Simulation summary

Calculations on a (110)-oriented Ag5SiO4 surface (Pnnm) with r²SCAN yield an ionization potential (IP) of 5.73 eV.

Calculations on the (10-1) surface of Cu(IO3)2 (P21) with r2SCAN+U+rVV10 yield an ionization potential (IP) of 7.23 eV.

With r²SCAN, we obtain for a (010)-oriented PdV2O6 surface (P-1) an ionization potential (IP) of 6.85 eV.

Calculations on the (011) surface of BaCa2RuO5 (Immm) with r²SCAN yield an ionization potential (IP) of 1.75 eV.